{"formula": "In2MnHf2S6", "sg": "C2/m", "xc": "MACE-MPA-0 (machine-learned potential)", "remark": "without LO-TO splitting", "top zone-centre optical mode [cm-1]": 310}
{"formula": "rhombohedral Sc4LiCu2Zn", "sg": "R-3m", "xc": "GGA-PBEsol", "remark": "without LO-TO splitting", "top zone-centre optical mode [cm-1]": 375}